{"formula": "monoclinic HfO2", "sg": "P21/c", "case": "interstitial Hf, charge +3, spin 1/2, about C1 symmetry, nucleus: Hf with 7 O at 2.00 to 2.33 Å and 1 Hf at 2.56 Å, 2.56 Å from the atom with the most spin", "xc": "PBEsol on HSE06 geometries", "remark": "hardly checked against measurements for such a metal; the orbital term is left out, and may be large; the isotropic part lacks core polarization", "isotropic ¹⁷⁷Hf hyperfine coupling a [MHz]": 19.5, "axial ¹⁷⁷Hf hyperfine coupling b (A∥ = a + 2b) [MHz]": 13.8}